Simulation summary

r2SCAN predicts that SiC (P63mc) (6H polytype, in shear on (10-10) along [-12-10], other stresses relaxed) has a strain along the plane normal under 21% shear of 2.9 %, a strain along the plane normal under 24.5% shear of 3.6 %, a strain along the plane normal under 28% shear of 4.2 %, a strain along the plane normal under 31.5% shear of 4.8 % and a strain along the plane normal under 35% shear of 5.2 %. r2SCAN gives TaLiO3 (R3c) (LiNbO3-type structure, in biaxial tension in (0001), equal strains in the plane, free along its normal) (remark: past the first instability in r2SCAN) an out-of-plane strain at 8% biaxial strain of -3.2 % and an out-of-plane strain at 10% biaxial strain of -3.0 %. r2SCAN gives BAs (F-43m) (in shear on (110) along [1-10], other stresses relaxed) a strain along the plane normal under 1.4% shear of 0.0 %, a strain along the plane normal under 3.5% shear of 0.0 %, a strain along the plane normal under 7% shear of -0.1 %, a strain along the plane normal under 10.5% shear of -0.3 %, a strain along the plane normal under 14% shear of -0.5 % and a strain along the plane normal under 17.5% shear of -1.0 %. r2SCAN gives InSb (F-43m) (in shear on (111) along [11-2], other stresses relaxed) a strain along the plane normal under 21% shear of -0.2 %, a strain along the plane normal under 24.5% shear of -0.3 %, a strain along the plane normal under 28% shear of -0.6 %, a strain along the plane normal under 31.5% shear of -1.0 %, a strain along the plane normal under 35% shear of -1.5 % and a strain along the plane normal under 38.5% shear of -2.1 %.